Simulation summary

crystal & space group & case & functional & cleaving energy [J m-2] \\
\hline
CdCl2-type CoCl2 & R-3m & sheet, 1 layer & DFT (LDA) & 0.12 \\